* Pm-3m ScPt (111) on a R-3c Al2O3 (0001) substrate: r²SCAN+rVV10 with HSE06 band edges (remark: this method failed a lab check: a barrier's change between two metals on one substrate) electron injection barrier 3.49 eV, hole injection barrier 4.70 eV
* Cu2Sb/6H-SiC (0001) metal-semiconductor junction: r²SCAN with HSE06 band edges (remark: this method failed its lab check) electron injection barrier 1.10 eV, hole injection barrier 1.81 eV
* MgAu/InAs (110) metal-semiconductor junction: r²SCAN with HSE06 band edges (remark: this method failed its lab check) electron injection barrier -0.27 eV, hole injection barrier 0.52 eV
* Y5Si3/InGaAs2 (001) metal-semiconductor junction: r²SCAN with HSE06 band edges (remark: this method failed its lab check) electron injection barrier -0.23 eV, hole injection barrier 0.75 eV
* NiAs2 on GaAs(001): r²SCAN with HSE06 band edges (remark: this method failed its lab check) electron injection barrier 0.81 eV, hole injection barrier 0.41 eV
* BaSi on AlN(10-10): r²SCAN with HSE06 band edges (remark: this method failed its lab check) electron injection barrier 2.34 eV, hole injection barrier 3.27 eV
* Pnma PtGe (101) on a R3m InGaZnO4 (11-20) substrate: r²SCAN+rVV10 with HSE06 band edges (remark: this method failed a lab check: a barrier's change between two metals on one substrate) electron injection barrier 0.49 eV, hole injection barrier 2.49 eV
* Hf2Au/AlSb (001) metal-semiconductor junction: r²SCAN with HSE06 band edges (remark: this method failed its lab check) electron injection barrier 0.88 eV, hole injection barrier 0.69 eV